DFT results

formula & symmetry & system & functional & result \\
\hline
γ-CuTi-type ZrAg & - & +3.6% [110] uniaxial strain & MEAM (force field) & energy difference ΔE with respect to the unstrained lattice 10.18 meV atom⁻¹; applied uniaxial stress (σ > 0 for tension) 4.495 GPa \\
ZnSe & - & under biaxial strain of -1% in the (001) plane & GGA-PBE & energy difference ΔE with respect to the unstrained lattice 1.102 meV atom⁻¹; mean in-plane stress (negative in compression) -0.753 GPa \\
InN & - & under biaxial strain of +3% in the (0001) plane & PET-MAD-S 1.6+D3(BJ) (machine-learned potential) & energy difference ΔE with respect to the unstrained lattice 20.83 meV atom⁻¹; mean in-plane stress (negative in compression) 6.895 GPa \\
antifluorite Na2S & Fm-3m & +2% biaxial strain in the (001) plane, other dimensions held & PET-OMAD-S (machine-learned potential) & energy difference ΔE with respect to the unstrained lattice 3.777 meV atom⁻¹; mean in-plane stress (negative in compression) 1.304 GPa \\
zincblende ZnO & - & +2.4% [110] uniaxial strain, lateral dimensions fixed & PET-MAD-S 1.6 (machine-learned potential) & energy difference ΔE with respect to the unstrained lattice 4.486 meV atom⁻¹; applied uniaxial stress (σ > 0 for tension) 5.105 GPa \\
2H-SiC & P63mc & -1% biaxial strain in the (10-10) plane & GGA-PBE & energy difference ΔE with respect to the unstrained lattice 4.067 meV atom⁻¹; mean in-plane stress (negative in compression) -5.574 GPa \\
cubic CdF2 & - & -1% [001] uniaxial strain & GGA-PBE & energy difference ΔE with respect to the unstrained lattice 0.782 meV atom⁻¹; applied uniaxial stress (σ > 0 for tension) -1.349 GPa \\
rhombohedral AlBAs2 & R3m & under biaxial strain of -0.75% in the (0001) plane & PET-OMAD-S (machine-learned potential) & energy difference ΔE with respect to the unstrained lattice 1.143 meV atom⁻¹; mean in-plane stress (negative in compression) -1.308 GPa \\